1. YAG (Y3Al5O12) (Ia-3d), P on O's site: DD-RSH-CAM distance from the P atom to its nearest neighbour, O (charge +7) 1.50 Å, displacement of the P atom from the lattice site (charge +7) 1.54 Å